{"compound": "hexagonal V₂AlC", "space_group": "P6₃/mmc", "system": "Zn diffusing by the vacancy mechanism, on Al's site, paired with a vacancy of Al", "method": "r2SCAN", "magnetic moment of Zn (at the transition state) [μB]": 0, "relaxation volume (at the transition state) [Å³]": 0.9, "shortest Zn-V distance (at the transition state) [Å]": 2.71, "shortest Zn-Al distance (at the transition state) [Å]": 2.79}